Simulation summary

Q: What does r2SCAN give for Sn on the La site in hexagonal lanthanum oxide (P-3m1) (net charge +1, at the O lattice position having 4 La atoms 2.37 to 2.45 Å away)?
A: The Bader charge of one La atom 5.4 Å from the defect center is 2.10 e.